Calculated properties

Crystal, Symmetry, System, Method, Remark, Electron effective mass [electron masses]
Tl3AsSeS2, No. 8, -, GGA-PBEsol, -, 0.25
YScNb2O8, No. 3, -, GGA-PBEsol, -, 2.06
Mg3SeTe2, No. 9, -, mTASK, doubtful, 0.38
MgPbBr4, P2/m, "sheet, 1 layer", r2SCAN+rVV10, -, 0.39